{"compound": "KGa", "space_group": "Pnma", "system": "r2SCAN structure, axes b < c < a", "method": "HSE06 + Boltzmann transport with a constant relaxation time", "remark": "the same calculation in r2SCAN missed its lab check on Hall coefficients for a constant mean free path; this method found a gap on its coarse mesh, which may be false; the mean Hall coefficient's sign depends on the scattering that is assumed; may not be converged; so anisotropic that a polycrystal's value can lie far from the mean; numerically unsure, as it hardly conducts in one direction", "ordinary Hall coefficient R0 at 295 K in a weak field parallel to a (negative for electron-like carriers) [×10⁻¹⁰ m³/C]": 22.1, "ordinary Hall effect (OHE) coefficient in a weak b-axis magnetic field at 295 K (negative for electrons) [×10⁻¹⁰ m³/C]": -35.5, "low-field ordinary RH (295 K, H ∥ c) [×10⁻¹⁰ m³/C]": 22.6, "ordinary RH at 295 K (low-field limit, directional average, negative if electron-like) [×10⁻¹⁰ m³/C]": 3.08}